Simulation summary

defect chalcopyrite Al2HgSe4, H_i center, defect formation energy minimized over growth conditions by r2SCAN with HSE06 band edges => defect formation energy at the valence band maximum (q = +1) -0.18 eV, defect formation energy at the valence band maximum (q = -1) 3.78 eV
Zn3As2O8 (space group P21/c), V_Zn center, 4e site at (0.02, 0.14, 0.61), most favorable growth conditions for the defect by r2SCAN with HSE06 band edges => midgap formation energy 2.67 eV
rutile SnO2 (space group P42/mnm), Al on Sn's site next to N on O's site by PBE0 (remark: N_O(+4) may not be converged; the host may rearrange around N_O(+4)) => complex binding energy for Al_Sn^{×} + N_O^{••••} -> (Al_Sn–N_O)^{••••} (positive means attraction) 4.49 eV
Pt3YP (100) (space group P4mm), outermost layer YPt, subsurface Pt2P by DFT (r2SCAN) => workfunction 3.75 eV